Computed values

PBEsol run on Na3Ba2SrAsSb2 in Amm2 finished: ΔHf = -0.86 eV atom⁻¹
r²SCAN+D3(BJ)-ATM run on Ga2MgZr in P4/mmm, tetragonal, neutral Zr_Mg, 32-atom cell finished: average DOS within approximately ±0.4 eV of the Fermi level = 0.350 states/eV per atom
rMS-RPBEl run on Ir2Pt in I4/mmm, tetragonal finished: average DOS within approximately ±0.4 eV of the Fermi level = 1.185 states/eV per atom
MS0 run on Al2Co2Ti in R3m, rhombohedral finished: average DOS within approximately ±0.4 eV of the Fermi level = 0.695 states/eV per atom, spin polarisation near the Fermi level = -21.54 %, max. atomic spin moment ms = 1.472 μ_B